Simulation summary

According to HSE06 hybrid DFT, a Si_Al center (site 1 of 2) in rhombohedral Al2 As8 Ga5 In1 (space group #160) (1/6 substitution) has a theoretical largest eigenvalue gap in the neighborhood of the Fermi level of 0.927 eV and a theoretical highest occupied to lowest unoccupied eigenvalue gap of 0.000 eV.